| Crystal | Case | Method | Remark | Result |
|---|---|---|---|---|
| reaction RhCp(CO)2* → Rh(CO)2* + (Cp)* on Rh(211) precovered with 1.7 (Cp) per nm² | 1.78 nm² cell | harmonic transition-state theory on RPBE//rev-vdW-DF2 | the layer rearranges into a higher form than its reference, and a lower one may exist; the search may have missed a lower arrangement of the layer; may be too fast, as any rise to the separated fragments isn't counted | log10 of the reactive sticking probability at 300 °C, assuming no blocking by the layer 0.0 |
| the reaction HCOOH* → COOH* + H* on Ir(111) precovered with 1.2 (EtCp) per nm² | 1.61 nm² cell | harmonic transition-state theory on rev-vdW-DF2 | this method missed its lab check on clean surfaces' barriers; any barrier to entering the layer is left out | log10 of the reactive sticking probability at 300 °C, assuming no blocking by the layer -4.1 |
| the reaction MoCp(CO)2(NO)* → MoCp(CO)2* + NO* on Mo(110) precovered with 6.8 O per nm² | 1.75 nm² cell | harmonic transition-state theory on optB88-vdW//rev-vdW-DF2 | the same calculation in rev-vdW-DF2 missed its lab check on clean surfaces' barriers; only an estimate, as no saddle converged; may be too fast, as any rise to the separated fragments isn't counted | log10 of the reactive sticking probability at 300 °C, assuming no blocking by the layer 0.0 |
| transfer of one hydrogen atom from SiH₂I₂* to the surface, leaving SiHI₂*, on Cl-modified CoSi(100) (Co/Si-terminated, 8.5 preadsorbed Cl/nm²) | 1.17 nm² cell | harmonic transition-state theory on RPBE//rev-vdW-DF2 | the layer rearranges into a higher form than its reference, and a lower one may exist | log10 of the reactive sticking probability at 300 °C, assuming no blocking by the layer -34.0 |
| reaction SiCl4* → SiCl3* + Cl* on Si-terminated PtSi(011) (axes b < a < c) precovered with 5.7 Cl per nm² | 1.58 nm² cell | harmonic transition-state theory on RPBE//rev-vdW-DF2 | the barrier may be too high, as the path starts above the reactants' lowest state; the saddle has no imaginary mode on a rigid slab; the layer rearranges into a higher form than its reference, and a lower one may exist; may be too fast, as any rise to the separated fragments isn't counted | log10 of the reactive sticking probability at 300 °C, assuming no blocking by the layer -36.0 |
| elementary step Si₃H₈* → SiH₃SiH₂SiH₂* + H* on the Si termination of tetragonal WSi₂(112) at 14.5 nm⁻² F precoverage | 1.24 nm² cell | harmonic transition-state theory on rev-vdW-DF2 | this method missed its lab check on clean surfaces' barriers; the layer has a lower arrangement that the search missed; the surface itself rearranges; counts from the reactant's rearranged layer; the top may be too high, as its layer is in a higher form than the reactant's; may include a further rebuilding of the surface | log10 of the reactive sticking probability at 300 °C, assuming no blocking by the layer -15.7 |
| the reaction CH3CH2I* → C2H5* + I* on Ru(0001) precovered with 2.0 CH2CHCHCH2 per nm² | 1.02 nm² cell | harmonic transition-state theory on rev-vdW-DF2 | this method missed its lab check on clean surfaces' barriers; the barrier may be too low, as DFT didn't follow the whole path; any barrier to entering the layer is left out | log10 of the reactive sticking probability at 300 °C, assuming no blocking by the layer 0.0 |
| Al(CH₃)₃* → Al(CH₃)₂* + CH₃* on Pt(111) | - | harmonic transition-state theory on optB88-vdW//rev-vdW-DF2 | the same calculation in rev-vdW-DF2 missed its lab check on barriers; a reactant or product has no intact minimum; further bonds break past the saddle | base-10 logarithm of the reactive sticking coefficient at 300 °C 0.0 |
| reaction Ni(CH2CHCH2)(Cp)* → Ni(Cp)* + CH2CHCH2* on Al/Ni-terminated NiAl(110) precovered with 22.4 Ni per nm² | 0.94 nm² cell | harmonic transition-state theory on r2SCAN+rVV10//rev-vdW-DF2 | the same calculation in rev-vdW-DF2 missed its lab check on clean surfaces' barriers; the surface itself rearranges; may include the slab's own magnetism; the layer rearranges into a higher form than its reference, and a lower one may exist; only an estimate, as no saddle converged; may be too fast, as any rise to the separated fragments isn't counted | base-10 logarithm of the reactive sticking coefficient at 300 °C 0.0 |
| MoO₂Br₂* dissociation to MoO₂Br* + Br* on the (112) face of Si-terminated tetragonal MoSi₂ carrying 6.5 CH₃ per nm² | 1.24 nm² cell | harmonic transition-state theory on r2SCAN+rVV10//rev-vdW-DF2 | the same calculation in rev-vdW-DF2 missed its lab check on clean surfaces' barriers; the layer has a lower arrangement that the search missed; the saddle has no imaginary mode on a rigid slab; the surface itself rearranges; the layer rearranges into a higher form than its reference, and a lower one may exist; may include a further rebuilding of the surface; may be too fast, as any rise to the separated fragments isn't counted | log10 of the reactive sticking probability at 300 °C, assuming no blocking by the layer 0.0 |